Simulation summary

Crystal, System, Functional, Remark, Quadrupole coupling C_Q of ¹¹⁵In [MHz]
amorphous ternary oxide containing indium and gallium in a mole ratio of 3 to 1, "In atom (bonded to 5 O at 2.12 to 2.27 Å), no defects, quench #6", LAK on r2SCAN geometries, "such values missed their lab check, which had only other elements; a learned potential made the glass", -107